{"compound": "amorphous InGaZnO4 of low density (5.53 g/cm³)", "system": "O atom (bonded to 1 Ga and 2 Zn; 3.51 Å from the defect) at interstitial H (charge +1; as a hydroxyl; nearest metals Ga at 2.3 Å, Zn at 2.6 Å, Zn at 2.9 Å, Zn at 3.6 Å and Zn at 3.6 Å)", "method": "DFT (r2SCAN)", "remark": "such values missed their lab check; a learned potential made the glass; includes a lasting rearrangement of the glass", "nuclear quadrupole coupling constant C_Q of ¹⁷O [MHz]": 3.87, "EFG asymmetry parameter η": 0.68}